crystal	system	functional	remark	result
dissociation of adsorbed Al(CH<sub>3</sub>)<sub>2</sub>Cl into adsorbed Al(CH<sub>3</sub>)<sub>2</sub> and Cl on Al/Ir-terminated IrAl(110) with 9.8 preadsorbed F atoms per nm²	slab area 1.02 × 10⁻¹⁴ cm² per cell	harmonic transition-state theory on r2SCAN+rVV10//rev-vdW-DF2	the same calculation in rev-vdW-DF2 missed its lab check on clean surfaces' barriers; the layer has a lower arrangement that the search missed; the saddle has no imaginary mode on a rigid slab; the surface itself rearranges; the layer rearranges into a higher form than its reference, and a lower one may exist; the search may have missed a lower arrangement of the layer; may include a further rebuilding of the surface; may be too fast, as any rise to the separated fragments isn't counted	log10 of the reactive sticking coefficient at 300 °C, neglecting site blocking by the layer 0.0
the reaction Ir(acac)(CO)2* → Ir(CH3C(O)CC(CH3)O)(CO)2* + H* on Ir(211) precovered with 1.6 acac per nm²	1.82 nm² cell, acac: acetylacetonate	harmonic transition-state theory on rev-vdW-DF2	this method missed its lab check on clean surfaces' barriers; the layer has a lower arrangement that the search missed; the layer rearranges into a higher form than its reference, and a lower one may exist; the search may have missed a lower arrangement of the layer; may be too fast, as any rise to the separated fragments isn't counted	log10 of the reactive sticking coefficient at 300 °C, neglecting site blocking by the layer 0.0
reaction Ru(Me-amd)2(CO)2* → Ru(CH3NC(CH3)NCH2)(Me-amd)(CO)2* + H* on Ru(10-15) precovered with 5.9 Si per nm²	1.69 nm² cell, Me-amd: N,N'-dimethylacetamidinate	harmonic transition-state theory on r2SCAN+rVV10//rev-vdW-DF2	the same calculation in rev-vdW-DF2 missed its lab check on clean surfaces' barriers; may be too fast, as any rise to the separated fragments isn't counted	log10 of the fraction of gas-phase collisions with the surface that lead to reaction at 300 °C 0.0
the reaction Al(CH3CH(CH2)CH3)2(EtCp)* → Al(CH3CH(CH2)CH3)(EtCp)* + CH3CH(CH2)CH3* on Al-terminated Ni2Al3(10-11)	-	harmonic transition-state theory on optB88-vdW//rev-vdW-DF2	the same calculation in rev-vdW-DF2 missed its lab check on barriers; the barrier may be too low, as DFT didn't follow the whole path	log10 of the fraction of gas-phase collisions with the surface that lead to reaction at 300 °C 0.0
reaction IrCl(CO)3* → Ir(CO)3* + Cl* on Si-terminated IrSi(011) (axes b < a < c) precovered with 3.8 N(CH3)2 per nm²	slab area 1.57 × 10⁻¹⁴ cm² per cell	harmonic transition-state theory on rev-vdW-DF2	this method missed its lab check on clean surfaces' barriers; any barrier to entering the layer is left out; may be too fast, as any rise to the separated fragments isn't counted	log10 of the reactive sticking coefficient at 300 °C, neglecting site blocking by the layer 0.0
the reaction AlCl3* → AlCl2* + Cl* on Al/Ni-terminated NiAl(110) precovered with 22.4 Ni per nm²	0.94 nm² cell	harmonic transition-state theory on optB88-vdW//rev-vdW-DF2	the same calculation in rev-vdW-DF2 missed its lab check on clean surfaces' barriers; may be too fast, as any rise to the separated fragments isn't counted	log10 of the fraction of gas-phase collisions with the surface that lead to reaction at 300 °C 0.0
conversion of adsorbed 1,3-cyclohexadiene into cyclo[CH<sub>2</sub>CHCHCHCHCH]* and H* on Rh(111) precovered with 3.0 PF<sub>3</sub>/nm²	1.01 nm² cell, chd: 1,3-cyclohexadiene	harmonic transition-state theory on rev-vdW-DF2	this method missed its lab check on clean surfaces' barriers; any barrier to entering the layer is left out; the saddle is mainly another motion than the bond's breaking; may be too fast, as any rise to the separated fragments isn't counted	log10 of the reactive sticking coefficient at 300 °C, neglecting site blocking by the layer 0.0
surface reaction HCOOH(ad) → CHOH(ad) + O(ad) on ethylbenzene-modified Mo(321) (1.2 molecules nm⁻²)	1.67 nm² cell, PhEt: ethylbenzene	harmonic transition-state theory on rev-vdW-DF2	this method missed its lab check on clean surfaces' barriers; any barrier to entering the layer is left out	log10 of the reactive sticking coefficient at 300 °C, neglecting site blocking by the layer 0.0
reaction Al(C2H5)3* → Al(C2H5)2* + C2H5* on Al-terminated RuAl(100) precovered with 2.5 (EtCp) per nm²	slab area 1.61 × 10⁻¹⁴ cm² per cell	harmonic transition-state theory on r2SCAN+rVV10//rev-vdW-DF2	the same calculation in rev-vdW-DF2 missed its lab check on clean surfaces' barriers; the barrier may be far too high, as the path may not begin at the reactant's lowest pose; the layer rearranges into a higher form than its reference, and a lower one may exist; the search may have missed a lower arrangement of the layer; any barrier to entering the layer is left out; no saddle, and the path may rise further; may be too fast, as any rise to the separated fragments isn't counted	log10 of the reactive sticking coefficient at 300 °C, neglecting site blocking by the layer -11.6
reaction Sc(MeCp)3* → Sc(cyclo[C(CH2)CHCHCHCH])(MeCp)2* + H* on Al/Sc-terminated Al3Sc(111) precovered with 2.0 (MeCp) per nm²	slab area 2.03 × 10⁻¹⁴ cm² per cell	harmonic transition-state theory on RPBE//rev-vdW-DF2	the surface itself rearranges; any barrier to entering the layer is left out; may be too fast, as any rise to the separated fragments isn't counted	log10 of the reactive sticking coefficient at 300 °C, neglecting site blocking by the layer -24.1
reaction Co(tmeda)Cl2* → CoCl2* + tmeda* on Si-terminated CoSi2(111) precovered with 6.1 I per nm²	1.49 nm² cell, tmeda: tetramethylethylenediamine	harmonic transition-state theory on optB88-vdW//rev-vdW-DF2	the same calculation in rev-vdW-DF2 missed its lab check on clean surfaces' barriers; the layer rearranges into a higher form than its reference, and a lower one may exist; the search may have missed a lower arrangement of the layer; getting through the layer probably has a higher barrier; may be too fast, as any rise to the separated fragments isn't counted	log10 of the reactive sticking coefficient at 300 °C, neglecting site blocking by the layer -6.0
reaction Ti(CH3)2Cp2* → Ti(CH2)(CH3)Cp2* + H* on Si-terminated C54-TiSi2(111) precovered with 8.8 Cl per nm²	slab area 1.82 × 10⁻¹⁴ cm² per cell	harmonic transition-state theory on RPBE//rev-vdW-DF2	the barrier may be far too high, as the path may not begin at the reactant's lowest pose; the surface itself rearranges; counts from the reactant's rearranged layer; the top may be too high, as its layer is in a higher form than the reactant's; may include a further rebuilding of the surface; only an estimate, as no saddle converged; may be too fast, as any rise to the separated fragments isn't counted	log10 of the reactive sticking coefficient at 300 °C, neglecting site blocking by the layer -38.9
dissociation of adsorbed TaCl<sub>5</sub> into adsorbed TaCl<sub>4</sub> and adsorbed Cl on the Si-terminated (10-12) surface of TaSi<sub>2</sub> precovered with 7.9 Cl per nm²	slab area 1.53 × 10⁻¹⁴ cm² per cell	harmonic transition-state theory on rev-vdW-DF2	this method missed its lab check on clean surfaces' barriers; the layer has a lower arrangement that the search missed; the saddle has no imaginary mode on a rigid slab; the surface itself rearranges; counts from the reactant's rearranged layer; the top may be too high, as its layer is in a higher form than the reactant's; may include a further rebuilding of the surface; may be too fast, as any rise to the separated fragments isn't counted	log10 of the reactive sticking coefficient at 300 °C, neglecting site blocking by the layer -17.5
decomposition of WCl<sub>5</sub>* to WCl<sub>4</sub>* + Cl* over silicon-terminated tetragonal WSi<sub>2</sub>(112) with preadsorbed iodine (5.6 atoms/nm²)	slab area 1.24 × 10⁻¹⁴ cm² per cell	harmonic transition-state theory on r2SCAN+rVV10//rev-vdW-DF2	the same calculation in rev-vdW-DF2 missed its lab check on clean surfaces' barriers; the layer has a lower arrangement that the search missed; the surface itself rearranges; the layer rearranges into a higher form than its reference, and a lower one may exist; may include a further rebuilding of the surface; any barrier to entering the layer is left out; may be too fast, as any rise to the separated fragments isn't counted	log10 of the reactive sticking coefficient at 300 °C, neglecting site blocking by the layer -1.9
surface reaction SiH<sub>4</sub>_ad → SiH<sub>3</sub>_ad + H_ad on Si-terminated NbSi<sub>2</sub>(10-12) in the presence of 16.3 coadsorbed F per nm²	slab area 1.53 × 10⁻¹⁴ cm² per cell	harmonic transition-state theory on r2SCAN+rVV10//rev-vdW-DF2	the same calculation in rev-vdW-DF2 missed its lab check on clean surfaces' barriers; the layer has a lower arrangement that the search missed; the surface itself rearranges; the layer rearranges into a higher form than its reference, and a lower one may exist; may include a further rebuilding of the surface	log10 of the reactive sticking coefficient at 300 °C, neglecting site blocking by the layer -14.5
the reaction Si3H8* → SiH3SiHSiH3* + H* on Ni/Si-terminated NiSi(111) precovered with 6.9 Cl per nm²	1.16 nm² cell	harmonic transition-state theory on rev-vdW-DF2	this method missed its lab check on clean surfaces' barriers; no saddle was found on the path	log10 of the reactive sticking coefficient at 300 °C, neglecting site blocking by the layer -8.6